Formula	System	Theory	Remark	Atomic s spin population ρ_s in the PAW sphere [electrons]
amorphous InGaZnO4	H atom (neighbours Zn at 1.72 Å (which has 3 O), In at 1.99 Å (5 O); nearest O at 2.60 and 2.85 Å) at an O vacancy holding one H (charge 0; as H on metal; the missing O was bonded to 3 In and 1 Zn; nearest metals Zn at 1.8 Å, In at 2.2 Å, In at 2.4 Å, In at 2.4 Å and Ga at 3.7 Å)	r²SCAN	a learned potential made the glass; it may ionize in a larger cell; this form is never the stable one in HSE06	0.024